First-principles data

Calculations on Sr₃SiSe [Imma] with PBE0 yield a volume of 36.9 Å³ per atom. Calculations on Xe [P6₃/mmc] with r2SCAN+D3(BJ) yield a hole mass (harmonic mean over directions) of 1.674 m_e. With DFT-HSE06, we obtain for InGa2AlP4 [P-42m] a computed band gap of 2.29 eV. With DFT-r2SCAN, we obtain for GaY₃O₆ [Cmc2₁] (+0.8% uniaxial deformation along [100]) an energy relative to the unstrained cell of 0.523 meV/atom and a uniaxial stress, positive in tension of 1.781 GPa.